First-principles data

Ba6Ni7F26 (space group Immm, orthorhombic)
functional: r2SCAN+U
density ρ: 5.33 g/cm³